First-principles data

DFT-PBEsol gives a neutral Al-on-P antisite in AlPS4 [I-4] (30-atom cell, from the pure elements) a ΔEf of 0.78 eV.

PET-OMat-S (machine-learned potential) gives a neutral Ta vacancy (VTa) in barium tantalum oxide BaTaO3 [Pm-3m] (vs. pure elements, 35 atoms/cell) a ΔEf of -0.56 eV.

r²SCAN+D3(BJ)-ATM predicts that a neutral Mo vacancy (VMo) (site 1 of 2) in W2Mo2S7Te [P3m1] (vs. pure elements, 36 atoms/cell) has a ΔEf of 6.43 eV.

MACE-MPA-0 (machine-learned potential) predicts that neutral Cu in an interstitial position (Cu_i) in In3GaAs2Sb2 [Pm] (vs. pure elements, 32 atoms/cell) has a ΔEf of 0.29 eV.

DFT (LDA) gives a neutral Ti-on-Mn antisite defect (TiMn) in TiCo2Mn intermetallic [Fm-3m] (vs. pure elements, 32 atoms/cell) a ΔEf of -0.89 eV.

DFT (r2SCAN) gives a neutral Ge vacancy (site 2 of 2) in SnGe2Si3N8 [Pm] (28-atom cell, from the pure elements) (remark: doubtful: it includes the strain energy of another functional's geometry) a ΔEf of 8.58 eV.

PBE+D3(BJ) predicts that a neutral O vacancy (next to 2 Al and 1 Ga) in β-GaAlO3 [C2/m] (30-atom cell, from the pure elements) (remark: doubtful: it includes the strain energy of another functional's geometry) has a ΔEf of 5.99 eV.

revTPSS gives a neutral Pd-on-Ge antisite defect (PdGe) in titanium palladium platinum germanide Ti4PdPt3Ge4 [P-43m] (vs. pure elements, 24 atoms/cell) (remark: doubtful: it includes the strain energy of another functional's geometry) a ΔEf of 2.66 eV.

PBE+D3 gives the neutral Sb self-interstitial (Sb_i) in gold copper antimonide AuCuSb [Pmm2] (vs. pure elements, 24 atoms/cell) (remark: doubtful: it includes the strain energy of another functional's geometry) a ΔEf of 2.52 eV.

SevenNet-l3i5 (machine-learned potential) predicts that a neutral Zr vacancy (next to 8 As and 1 Se) in Zr2As3Se [P4mm] (24-atom cell, from the pure elements) has a ΔEf of 3.51 eV.

DFT-PBEsol gives neutral Cu in an interstitial position (Cu_i) in barium iron niobium oxide Ba2FeNbO6 [P4/mmm] (vs. pure elements, 30 atoms/cell) (remark: not the ground state) a ΔEf of 4.04 eV.

DFT-PBE predicts that a neutral O vacancy (VO) (next to 1 Sn and 3 Zn) in a sheet of tin zinc oxide Sn2ZnO3 (vs. pure elements, 36 atoms/cell) has a ΔEf of 3.24 eV.